{"formula": "La₂IrCu₃Ga₄", "sg": "P4̄m2", "xc": "r²SCAN", "imaginary part of the interband dielectric function at 3 eV": 8.5, "imaginary part of the interband dielectric function at 5 eV": 8.0}
{"formula": "La₄Ga₂C", "sg": "I4/mmm", "xc": "r²SCAN", "imaginary part of the interband dielectric function at 0.5 eV": 22, "imaginary part of the interband dielectric function at 0.75 eV": 26, "imaginary part of the interband dielectric function at 1 eV": 29, "imaginary part of the interband dielectric function at 1.25 eV": 27, "imaginary part of the interband dielectric function at 1.5 eV": 30, "imaginary part of the interband dielectric function at 2 eV": 23}
{"formula": "HfZr₃Sb₄", "sg": "R3", "xc": "r²SCAN", "principal component of the electric field gradient at the hafnium site [×10²¹ V/m²]": 6.66, "electric field gradient asymmetry η at the hafnium nucleus": 0.00, "size of the Hf NMR quadrupolar coupling CQ [MHz]": 543, "highest ν_NQR(Hf) [MHz]": 116, "principal component of the electric field gradient at the zirconium site [×10²¹ V/m²]": 2.99, "electric field gradient asymmetry η at the zirconium nucleus": 0.01}
{"formula": "Ti₂VTe₆", "sg": "C2/m", "xc": "r2SCAN+rVV10", "d ln μ/d ln V of the magnetic moment μ": 0.29, "bulk modulus B [GPa]": 31.2}
{"formula": "Ba2Ag4Au3In", "sg": "P-4m2", "xc": "r²SCAN", "In 5s orbital occupancy per atom": 1.6, "centre of gravity of the occupied In 5s states with respect to the Fermi energy [eV]": -5.22, "In 5p orbital occupancy per atom": 2.4, "centre of gravity of the occupied In 5p states with respect to the Fermi energy [eV]": -2.60}
{"formula": "Tm5V2O12", "sg": "C2/m", "xc": "HSE", "remark": "4f moments left out", "largest unsigned sphere-projected magnetic moment among vanadium sites [μB]": 0.41}
{"formula": "RbPb₂InCl₈", "sg": "P2/m", "xc": "r2SCAN+rVV10", "calculated energy band gap [eV]": 3.0}
{"formula": "HgTiCl₃", "sg": "P1̄", "xc": "HSE", "largest unsigned sphere-projected magnetic moment among titanium sites [μB]": 0.81}
{"formula": "IrCuB", "sg": "Fdd2", "xc": "r²SCAN", "unscreened free-electron (Drude) plasma energy [eV]": 2.52, "unscreened plasma energy (minimum over polarisation directions) [eV]": 2.24, "lowest plasmon frequency [eV]": 22.86, "solar absorptance αs (opaque) [%]": 47, "T_vis of a 10 nm film [%]": 25, "hyperbolic window width [eV]": 0.00}
{"formula": "Ra₂MgAs₂", "sg": "Ibam", "xc": "r2SCAN+rVV10", "average net Bader charge per Ra atom [e]": 1.32, "average net Bader charge per Mg atom [e]": 1.56, "average net Bader charge per As atom [e]": -2.10}
{"formula": "La6GeAs5", "sg": "C2/m", "xc": "r2SCAN+rVV10", "unscreened free-electron (Drude) plasma energy [eV]": 2.37, "unscreened plasma energy (minimum over polarisation directions) [eV]": 2.26, "lowest plasmon frequency [eV]": 10.51, "solar absorptance αs (opaque) [%]": 65, "T_vis of a 10 nm film [%]": 50, "hyperbolic window width [eV]": 0.00}
{"formula": "Y₂CoCu", "sg": "P2₁/m", "xc": "r²SCAN", "Y 4d orbital occupancy per atom": 2.1, "centre of gravity of the occupied Y 4d states with respect to the Fermi energy [eV]": -1.81, "Co 3d orbital occupancy per atom": 7.9, "centre of gravity of the occupied Co 3d states with respect to the Fermi energy [eV]": -1.89, "Cu 3d orbital occupancy per atom": 9.7, "centre of gravity of the occupied Cu 3d states with respect to the Fermi energy [eV]": -3.46}